First-principles data

With HSE06, we obtain for the complex formed by Ga-site Ca and a F interstitial (Ca<sub>Ga</sub>–F<sub>i</sub>) in wurtzite GaN in P6<sub>3</sub>mc (charge -1, spin 1/2, about C1 symmetry, nucleus: Ga with 4 N at 1.93 to 1.97 Å, 1.97 Å from the atom with the most spin) a ⁶⁹Ga quadrupole coupling constant of 20.1 MHz, an asymmetry parameter η of 0.73, a Voronoi spin population of the atom of -0.007 electrons, a site-projected net spin of s character (PAW sphere) of -0.005 electrons, an atomic p spin population ρ<sub>p</sub> (PAW sphere) of -0.011 electrons and a d-projected spin magnetization within the atom's PAW sphere of 0.005 electrons.